DFT results

| Compound | Space group | Case | Functional | Remark | Result |
|---|---|---|---|---|---|
| InAl2N3 | Cmc21 | - | PBEsol | - | hole mass (harmonic mean over directions) 0.561 m_e |
| HfSnO4 | P21/m | (010) facet, 5.2 Å film | RPBE | doubtful: it includes the strain energy of another functional's geometry | surface energy 1.28 J/m2 |